## InGaAl3P5 [Cm, monoclinic], V_P× center (site 4 of 5), 30-atom cell
r2SCAN results
average outward breathing displacement of the defect's nearest neighbours: -0.156 Å
maximum host-atom displacement Δr_max: 0.424 Å

## Sn2Sb2Se5 [P-3m1, trigonal], Se_Sb× center, 36-atom cell
r2SCAN+rVV10 results
average outward breathing displacement of the defect's nearest neighbours: 0.099 Å
maximum host-atom displacement Δr_max: 0.621 Å